First-principles data

- TaRuPtCu [Pmmm]: AM05 DOS within ~0.2 eV of E_F 0.200 states/eV per atom, avg. Fermi velocity v_F 4.946 10⁵ m/s
- Zr2Hf3Ir [R-3m]: DFT-r2SCAN DOS within ~0.2 eV of E_F 0.975 states/eV per atom
- lutetium disilicide [I41/amd]: DFT (LDA) DOS within ~0.2 eV of E_F 0.351 states/eV per atom
- Mn2Ge [P63/mmc], (0001)-plane biaxial strain: -1%: DFT (LDA) DOS within ~0.2 eV of E_F 1.052 states/eV per atom, degree of spin polarisation around E_F -26.00 %, maximum local spin moment 2.526 Bohr magnetons
- V7Rh [Im-3m]: DFT (LDA) DOS within ~0.2 eV of E_F 1.118 states/eV per atom
- ZrMoC2 [R3m]: HSE12s DOS within ~0.2 eV of E_F 0.057 states/eV per atom
- Mo4GaC2As [P-6m2]: LAK DOS within ~0.2 eV of E_F 0.581 states/eV per atom
- platinum monogermanide [P213]: DFT (LDA) (remark: doubtful) DOS within ~0.2 eV of E_F 0.347 states/eV per atom
- Hf2Nb2N3 [Imm2], on the lattice of Hf2W2N3: DFT-HSE06 DOS within ~0.2 eV of E_F 0.302 states/eV per atom
- VCr2 [Fd-3m]: WC DOS within ~0.2 eV of E_F 1.374 states/eV per atom
- TiGaSi [Cmcm]: optPBE-vdW DOS within ~0.2 eV of E_F 0.541 states/eV per atom
- Mg3Pt2Cu [Cmmm]: mBEEF DOS within ~0.2 eV of E_F 0.322 states/eV per atom
- SnTiGe2Te2 [P4mm], +1.2% uniaxial strain along [001]: WC DOS within ~0.2 eV of E_F 0.437 states/eV per atom
- Cu5SnSi [P4/mmm]: vdW-DF DOS within ~0.2 eV of E_F 0.310 states/eV per atom
- Zr2GeN [P63/mmc]: DFT-HSE06 DOS within ~0.2 eV of E_F 0.331 states/eV per atom, Voigt–Reuss–Hill shear modulus 84.97 GPa, isotropic Young's modulus in the Voigt–Reuss–Hill (VRH) scheme 218.6 GPa, single-crystal elastic constant C11 245.4 GPa, single-crystal elastic constant C12 121.3 GPa, single-crystal elastic constant C13 130.0 GPa
- AuSn2In [I-4m2], fixed AuAg2In cell: optB88-vdW DOS within ~0.2 eV of E_F 0.354 states/eV per atom